Computed values

When rhombohedral nickel hafnium oxide (NiHfO₃) (space group R-3, no. 148) (on the lattice of NiTiO3) is calculated with PBE, the mean distance to the nearest neighbour is 1.975 Å and the mean distance from the Hf site to its 6 nearest neighbours is 2.058 Å.
When Sn2S3Se (space group Cm) (+1.5% biaxial strain in the (100) plane, other dimensions held) is calculated with PBE+D3(BJ), the mean distance to the nearest neighbour is 2.622 Å, the shortest distance from Se to its first shell of neighbours is 2.711 Å and the longest distance from Se to its first shell of neighbours is 2.714 Å.
We ran PBE on cubic Au-Al compound AuAl₂ (space group Fm-3m, no. 225) (on the lattice of AuGa2) and found that its mean distance to the nearest neighbour is 2.687 Å and its mean distance from the Al site to its 4 nearest neighbours is 2.687 Å.
When orthorhombic Sn₂Si₂CGe₃ (space group Amm2, no. 38) (+1.5% uniaxial strain along [010], other dimensions held) is calculated with PBEsol, the mean distance to the nearest neighbour is 2.271 Å, the shortest distance from Sn to its first shell of neighbours is 2.376 Å and the longest distance from Sn to its first shell of neighbours is 2.542 Å.
We ran PBE on an isolated sheet of ScBiSb₂Se₂Te₄ (+3% uniaxial strain along a shortest lattice vector, other dimensions held) and found that its mean distance to the nearest neighbour is 2.858 Å, its height between the outermost atoms is 7.029 Å, its shortest distance from Se to its first shell of neighbours is 2.702 Å and its longest distance from Se to its first shell of neighbours is 3.378 Å.
When tetragonal Cs₂HgGeBr₆ (space group P4/mmm, no. 123) (-3% biaxial strain in the (001) plane, other dimensions held) is calculated with PBEsol, the mean distance to the nearest neighbour is 2.884 Å, the shortest distance from Hg to its first shell of neighbours is 2.664 Å and the longest distance from Hg to its first shell of neighbours is 2.958 Å.
When tetragonal Zr-Co-In compound Zr₂Co₂In (space group P4/mbm, no. 127) (+3% uniaxial strain along [100], other dimensions held) is calculated with PBEsol, the mean distance to the nearest neighbour is 2.657 Å, the shortest distance from Zr to its first shell of neighbours is 2.650 Å and the longest distance from Zr to its first shell of neighbours is 2.719 Å.
When monoclinic Zn-Ag compound Zn₃Ag₅ (space group Pm, no. 6) (on the lattice of Au3Ag5) is calculated with PBEsol, the mean distance to the nearest neighbour is 2.803 Å and the mean distance from the Zn site to its 12 nearest neighbours is 2.845 Å.
We ran PBE on LiGaAsCl (space group I212121) (+2% biaxial strain in the (010) plane, other dimensions held) and found that its mean distance to the nearest neighbour is 2.443 Å and its shortest distance from Ga to its first shell of neighbours is 2.399 Å.
We ran PBEsol on tetragonal ordered Sr₀.₅Ca₀.₅ZrO₃ (space group I-42m, no. 121) (on the lattice of SrCaTi2O6) and found that its mean distance to the nearest neighbour is 2.056 Å and its mean distance from the Zr site to its 6 nearest neighbours is 1.991 Å.
When rhombohedral hafnium molybdenum carbide (Hf₃MoC₄) (space group R-3m, no. 166) (+2.25% biaxial strain in the (0001) plane, other dimensions held) is calculated with PBEsol, the mean distance to the nearest neighbour is 2.289 Å, the shortest distance from Hf to its first shell of neighbours is 2.316 Å and the longest distance from Hf to its first shell of neighbours is 2.322 Å.
When hexagonal titanium molybdenum selenide (TiMoSe₄) (space group P-6m2, no. 187) (on the lattice of WMoSe4) is calculated with rev-vdW-DF2, the mean distance to the nearest neighbour is 2.536 Å and the mean distance from the Ti site to its 6 nearest neighbours is 2.533 Å.